Computed values

crystal; symmetry; system; method; remark; result; measured
PtAu2CoSi4; Pm; -; DFT (PBEsol); -; density of electronic states g(E) within roughly 0.2 eV on either side of the Fermi level 0.365 states/eV per atom; -
Mo; Fm-3m; -; DFT (PBEsol); -; "density of electronic states g(E) within roughly 0.2 eV on either side of the Fermi level 1.274 states/eV per atom; average electron speed at the Fermi level 5.368 10⁵ m/s"; -
ZrNiB; Pmmn; -; DFT (PBE); -; "a-axis lattice constant 3.419 Å; lattice parameter b 17.72 Å; unit-cell parameter c 6.113 Å"; -
ordered TaS0.5Se1.5; P3m1; -; PBE+D3(BJ); -; volume 20.4 A^3/atom; -
TiSiC2; P3m1; on the lattice of NbSiC2; SCAN; -; calculated minimum direct energy gap 1.609 eV; -
ordered In0.5Ga0.5S; -; nanosheet, lattice parameters set to InGaSe2 values; HSE06@PBE; -; calculated energy band gap 2.00 eV; -
Mg2Cu; Fddd; ε_[010] = +2%, uniaxial; LAK; -; density of electronic states g(E) within roughly 0.4 eV on either side of the Fermi level 0.315 states/eV per atom; -
Mn3Co3AsSbP; P-6; -; DFT (PBE); -; "density of states at the Fermi level 0.559 states/eV per atom; spin polarization P close to the Fermi level -58.96 %; maximum local spin moment 2.911 Bohr magnetons"; -
WTe2; -; nanosheet; r2SCAN meta-GGA; -; E_vac − E_VBM 4.87 eV; -
SnGe3; P-3m1; -1.6% biaxial strain in the (0001) plane; DFT (PBEsol); -; "strain energy E_s 5.568 meV per atom; mean in-plane stress σ_∥ (positive = tensile) -2.224 GPa"; -
Zr3NbC4; R-3m; -; DFT (PBE); -; volume 12.6 A^3/atom; -
Ti3Ni3Al2; Pm; ε_[001] = +1%, uniaxial; DFT (PBEsol); -; "maximum distance from Ti to its first-shell neighbors 3.110 Å; avg. transverse strain ε_T -0.272 %"; -
MnNi4; R-3m; -; DFT (PBEsol); -; volume 10.3 A^3/atom; -
TiO2; P3221; -; r2SCAN meta-GGA; -; calculated energy band gap 3.93 eV; TiO2 (anatase, I41/amd): band gap 3.2 eV (bulk value)
Ga2SeS; -; sheet; HSE06@PBE; -; calculated minimum direct energy gap 2.937 eV; -
Cd5HgS3Se3; P3m1; -; DFT (PBEsol); -; incompressibility 56 GPa; -
LiNbS3; C2/m; -; HSE06@PBE; -; calculated minimum direct energy gap 1.448 eV; -
ordered Sn0.125Si0.875; P3m1; +3.6% strain along the [0001] axis, no transverse cell relaxation; GFN1-xTB (tight binding); -; "density of electronic states g(E) within roughly 0.2 eV on either side of the Fermi level 0.154 states/eV per atom; strain energy E_s 14.14 meV per atom; uniaxial stress (tension positive) 5.044 GPa"; -
TiTaN2; P4/mmm; -; r2SCAN meta-GGA; doubtful: it includes the strain energy of another functional's geometry; E_f -1.51 eV atom⁻¹; -
FeSe2; P63/mmc; -; PBE+D3(BJ); -; Poisson's ratio (Hill) 0.291; -
Zr3Nb2Cr3N8; Pm; lattice parameters set to Ti3Nb2Cr3N8 values; DFT (PBEsol); -; "mean nearest-neighbour (NN) spacing 2.045 Å; average Zr-site bond length (6 nearest neighbors) 2.167 Å"; -
WS2; P63/mmc; lattice parameters set to WSe2 values; DFT-LDA; -; incompressibility 28 GPa; unstrained WS2 (P63/mmc): bulk modulus 61 GPa
alpha-LiAlO2; -; ε_[0001] = -1%, uniaxial; DFT (PBE); -; avg. transverse strain ε_T 0.062 %; -
FeCoO2; R-3m; -; r2SCAN meta-GGA; -; net magnetization 1.75 μB/atom; -
InS; -; nanosheet, +0.75% in-plane uniaxial strain perpendicular to the shortest lattice vector; DFT-LDA; -; E_vac − E_VBM 6.58 eV; -
VPtTe4; P2/m; -; DFT-LDA; -; net magnetization 0.25 μB/atom; -
Fe2Co3Ni3; P-4m2; -; SevenNet-0 (machine-learned potential); without LO-TO splitting; ω_max(Γ) 249 cm^-1; -
NbMoCo4; F-43m; -2.4% (001) biaxial strain; DFT (PBEsol); -; "density of electronic states g(E) within roughly 0.2 eV on either side of the Fermi level 1.719 states/eV per atom; strain energy E_s 18.84 meV per atom; mean in-plane stress σ_∥ (positive = tensile) -10.87 GPa"; -
Sr2MgWO6; Fm-3m; -; DFT (PBEsol); doubtful; electron band mass 1.07 m0; -
KRbInNaCl6; F-43m; -; PET-OMat-S (machine-learned potential); -; E_f -1.78 eV atom⁻¹; -
CdZnGa4O8; C2/m; +0.5% (001) biaxial strain; SevenNet-0 (machine-learned potential); -; "strain energy E_s 0.513 meV per atom; mean in-plane stress σ_∥ (positive = tensile) 1.445 GPa"; -
ordered W0.5Mo0.5S2; -; nanosheet, in-plane ε_xx = ε_yy = +2%; DFT (PBE); -; "strain energy E_s 11.46 meV per atom; average in-plane stress (tensile positive) 3.139 N/m"; -